Calculated properties

When monoclinic La₃Ge₂Si₄ [C2/m] is calculated with r2SCAN, the R at λ = 450 nm is 51 %, the R at λ = 550 nm is 57 %, the R at λ = 633 nm is 61 % and the R at λ = 650 nm is 62 %.
We ran r2SCAN on hexagonal Mg₂Zr₃Pd₃ [P6₃/mcm] and found that its R at λ = 450 nm is 54 %, its R at λ = 550 nm is 56 %, its R at λ = 633 nm is 60 % and its R at λ = 650 nm is 61 %.